Computed values

the reaction Al(CH3CH(CH2)CH3)3* + ScCp2Cl* → Al(CH3CH(CH2)CH3)3Cl* + ScCp2* on Al/Sc-terminated Al3Sc(111)
functional: r2SCAN+rVV10//rev-vdW-DF2
remark: this method puts whole depositions too far uphill
energy of reaction with all species adsorbed separately: 0.46 eV

gas-phase reaction CoCp(CO)(NMe3) → CoCp(NMe3) + CO
functional: CCSD(T)//PBE0-D3(BJ)
remark: a ground state's spin is unsure
bond dissociation enthalpy at 298 K: 114.8 kJ mol⁻¹